Calculated properties

r²SCAN+rVV10 gives rubidium neptunium plutonium sulfide (Rb$_{4}$Np$_{3}$PuS$_{8}$) (R$\bar{3}$m, #166) a volume of 28.6 Å³/atom.
DFT-r2SCAN predicts that intermetallic Pt$_{2}$Ag$_{3}$Au$_{3}$ (Pmmm, #47) has a volume of 16.8 Å³/atom.